formula	symmetry	method	remark	alloy formation enthalpy from the P21/c parent compounds HgCN2 and HgCP2 [meV atom⁻¹]
HgCPN	P2_1/m	optPBE-vdW	doubtful: the cell and its end members may not have kept one structure	-231.7